1. amorphous InGaZnO4 (cooled at 3 K/ps), Ga atom (bonded to 4 O; 3.79 Å from the defect) at an O vacancy holding one H (charge -1; as H on metal; the missing O was bonded to 2 In and 1 Zn; nearest metals Zn at 1.4 Å, Ga at 1.5 Å, In at 2.4 Å, Zn at 2.9 Å and Zn at 3.5 Å): HSE06 on r²SCAN geometries (remark: such values missed their lab check; a learned potential made the glass; metals trap two of the electrons, and in HSE06 such forms are almost never as stable as charge +1) ⁷¹Ga quadrupolar coupling constant C_Q 12.9 MHz